Computed values

Crystal & Space group & Case & Theory & Remark & Result \\
\hline
Ir2NiCoAl4 & Cmmm, No. 65 & - & HISS & - & theoretical bandgap 0.00 eV \\
Cu3AgCl4 & I-42m, No. 121 & -1.6% biaxial strain in the (001) plane & HSE06 & - & V/N 21.7 Å³/atom \\
Ti2WCu6 & P6/mmm, No. 191 & - & PET-MAD-S 1.6 (machine-learned potential) & - & isotropic shear modulus μ (Hill approximation) 60.58 GPa; Hill-averaged Young's modulus 160.3 GPa; elastic stiffness c11 270.6 GPa; elastic stiffness c12 106.7 GPa; elastic stiffness c13 73.58 GPa; elastic stiffness c33 306.5 GPa \\
cubic perovskite strontium metasilicate & - & at 5 GPa & PBEsol+D3 & - & theoretical minimum direct band gap 3.905 eV \\
Cu2Ge3O8 & C2/m, No. 12 & - & PBEsol & not the ground state & V/N 10.4 Å³/atom \\
Si5C3 & R3m, No. 160 & - & r²SCAN & - & lattice constant a 3.167 Å; unit cell dimension c 34.26 Å; D_calc 2.954 g/cm³; average nearest-neighbor distance ⟨d_NN⟩ 1.887 Å \\
TaNbCr4C4N2 & Imm2, No. 44 & - & r²SCAN & - & E_form -0.27 eV per atom \\
Ge3C & R-3m & +2.4% biaxial strain in the (0001) plane & r²SCAN & - & ε_zz (z normal to the (0001) plane) -0.736 % \\
Li2CrO2 & P-3m1, No. 164 & - & r²SCAN & not the ground state & D_calc 2.550 g/cm³; average nearest-neighbor distance ⟨d_NN⟩ 1.798 Å; lattice constant a 3.000 Å; unit cell dimension c 8.177 Å; avg. 1NN shell distance (Li site) 1.747 Å \\
B6As5N & P31m, No. 157 & - & PET-OMAD-S (machine-learned potential) & - & polycrystalline transverse sound velocity 5.119 km/s; Debye characteristic temperature from elastic data 731.2 K \\
Ti2SnS6 & P-3m1 & - & M06-SX & - & theoretical bandgap 1.28 eV \\
ReRh2 & Cmcm, No. 63 & - & SevenNet-0 (machine-learned potential) & - & lowest Γ-point phonon frequency excluding acoustic modes (imaginary reported as negative) 34.26 cm^-1 \\
TiAgCu4 & F-43m & - & PET-OMAD-S (machine-learned potential) & - & V/N 12.9 Å³/atom \\
Lu2OSeF2 & R-3m, No. 166 & - & r²SCAN & - & theoretical minimum direct band gap 3.272 eV \\
ordered CaSe0.8Te0.2 & I4/m, No. 87 & - & r²SCAN & - & static relative permittivity 11.7 \\
CuInSTe & I212121 & - & PET-OMAD-S (machine-learned potential) & without LO-TO splitting & highest Γ-point phonon frequency 280 cm^-1 \\